LaAlO (P4/nmm), (001) biaxial strain, ε = -1% / r2SCAN meta-GGA / density of states within about 0.2 eV of the Fermi level 0.499 states/eV per atom / energy relative to the unstrained cell 1.903 meV/atom / mean in-plane stress, positive in tension -1.198 GPa